DFT results

PET-OMat-S (machine-learned potential) gives rhombohedral KNbO₃ in R3m (-1% biaxial strain parallel to (112̄0)) an E_strained − E_unstrained of 1.706 meV/atom and a half-trace of the in-plane stress tensor (compression negative) of -2.042 GPa.